Computed values

quartz (SiO2) (space group P3221), defect pair of an Al atom occupying a Si lattice site and a C atom occupying a Si lattice site (AlSi–CSi), μ_tot(q = 0) = 1 μB, μ_tot(q = -1) = 0 μB
functional: HISS
remark: this method missed its lab check
(0/-) level relative to the valence band maximum: 2.69 eV
(0/-) level's depth below the conduction band minimum: 6.28 eV